Simulation summary

r2SCAN run on strontium tetraborate (Pmn2_1, orthorhombic) finished: magnetic moment per atom = 0.00 Bohr magnetons per atom
r2SCAN+U run on CrAgF6 (P-1, triclinic) finished: magnetic moment per atom = 0.12 Bohr magnetons per atom
r2SCAN+rVV10 run on BaSr3Bi2O (I4mm) finished: magnetic moment per atom = 0.00 Bohr magnetons per atom
r2SCAN run on Au2Pd (C2/m, monoclinic) finished: magnetic moment per atom = 0.00 Bohr magnetons per atom
HSEsol run on Ag2CuTaTe4 (P-42m) finished: magnetic moment per atom = 0.00 Bohr magnetons per atom
r2SCAN+rVV10 run on orthorhombic lead chromate finished: magnetic moment per atom = 0.00 Bohr magnetons per atom
r2SCAN+rVV10 run on Sc4SbTe3 (P6_3/mmc, hexagonal) finished: magnetic moment per atom = 0.00 Bohr magnetons per atom
r2SCAN run on Mo2GdSiC (Cmcm, orthorhombic) finished: magnetic moment per atom = 0.00 Bohr magnetons per atom
r2SCAN run on IrLiF6 (R-3, rhombohedral) finished: magnetic moment per atom = 0.00 Bohr magnetons per atom
HSE06 run on Zr7Ba2O16 (R-3, rhombohedral) finished: magnetic moment per atom = 0.00 Bohr magnetons per atom
HSE06 run on GaK3P2 (Ibam, orthorhombic) finished: magnetic moment per atom = 0.00 Bohr magnetons per atom
r2SCAN run on ZrNbN2 (P4/mmm) finished: magnetic moment per atom = 0.00 Bohr magnetons per atom
r2SCAN run on Co6Hf2B (Fm-3m, cubic) finished: magnetic moment per atom = 0.32 Bohr magnetons per atom
r2SCAN+rVV10 run on ordered Sn0.75Ge0.25Te (R3m, rhombohedral) finished: magnetic moment per atom = 0.00 Bohr magnetons per atom
r2SCAN run on IrV7 (Im-3m, cubic) finished: magnetic moment per atom = 0.00 Bohr magnetons per atom
r2SCAN run on Ti6ON2 (Pnnm) finished: magnetic moment per atom = 0.00 Bohr magnetons per atom
r2SCAN+rVV10 run on CsSm2CuS4 (Cmcm) (remark: 4f moments left out) finished: magnetic moment per atom = 0.00 Bohr magnetons per atom
r2SCAN run on ordered W0.5Mo0.5C (Pmm2, orthorhombic) finished: magnetic moment per atom = 0.00 Bohr magnetons per atom
r2SCAN run on ruthenium diselenide (Pa-3, cubic) finished: magnetic moment per atom = 0.00 Bohr magnetons per atom
r2SCAN run on NdBa2SbO6 (R-3, rhombohedral) (remark: 4f moments left out) finished: magnetic moment per atom = 0.00 Bohr magnetons per atom
PBEsol run on Bi4Sc5Te (I4/m, tetragonal) finished: magnetic moment per atom = 0.00 Bohr magnetons per atom
r2SCAN+U run on CoSrF6 (R-3m, rhombohedral) finished: magnetic moment per atom = 0.00 Bohr magnetons per atom
r2SCANh run on SnGaCuS4 (I-4, tetragonal) finished: magnetic moment per atom = 0.00 Bohr magnetons per atom
r2SCAN run on Ir8Fe3 (C2/m, monoclinic) finished: magnetic moment per atom = 0.29 Bohr magnetons per atom
r2SCAN+rVV10 run on Sn4As3 (R-3m, rhombohedral) finished: magnetic moment per atom = 0.00 Bohr magnetons per atom
PBEsol run on Ti3La4O12 (R-3, rhombohedral) finished: magnetic moment per atom = 0.00 Bohr magnetons per atom
r2SCAN run on Ru3Co (Cmmm, orthorhombic) (remark: the magnetic order is undecided) finished: magnetic moment per atom = 0.00 Bohr magnetons per atom
r2SCAN+rVV10 run on Cs3BiO3 (P213) finished: magnetic moment per atom = 0.00 Bohr magnetons per atom
r2SCAN run on Zr6N (P-31m, trigonal) finished: magnetic moment per atom = 0.00 Bohr magnetons per atom
r2SCAN run on CaFe2O4-type Co2CaO4 finished: magnetic moment per atom = 0.00 Bohr magnetons per atom
r2SCAN+rVV10 run on Mn3CuBr8 (C2/m, monoclinic) (remark: the magnetic order is undecided) finished: magnetic moment per atom = 0.49 Bohr magnetons per atom
r2SCAN+U run on ZnFeGe2O6 (C2/c) finished: magnetic moment per atom = 0.00 Bohr magnetons per atom